First-principles data

monoclinic TiMnO4 [P2/c, no. 13], (001)-oriented surface, 9.7 Å film by HISS (remark: not the ground state; doubtful: it includes the strain energy of another functional's geometry) => surface formation energy 1.48 J/m^2